DFT results

compound & case & method & remark & core-level Ir 4f7/2 binding energy (from the Fermi level, calibrated to one measured line) [eV] & core-level Ir 4f7/2 binding-energy shift (relative to the substrate's own line) [eV] \\
\hline
bare Ir(111) surface & surface Ir atom (bonded to H and 9 Ir, and to Si of the adsorbate; 0.2 Å above the adsorbate-free surface's top heavy atom) beside reacted SiH2 (split into SiH (on Ir) and H (on Ir)), coverage 0.98 per nm² & RPBE ΔSCF on r²SCAN+rVV10 geometries & its lab check passed, but had no case like this; other products may be lower & 60.72 & -0.09 \\